r2SCAN gives an O atom (bonded to 2 In and 1 Ga; 3.06 Å from the defect) at an O vacancy (charge 0; the missing O was bonded to 1 In and 2 Ga; nearest metals Ga at 1.6 Å, Ga at 1.8 Å, In at 2.3 Å, Zn at 2.9 Å and Zn at 3.0 Å) in a-InGaZnO4 (remark: such values missed their lab check; a learned potential made the glass) a C_Q(¹⁷O) of 4.32 MHz and a ηQ of 0.82.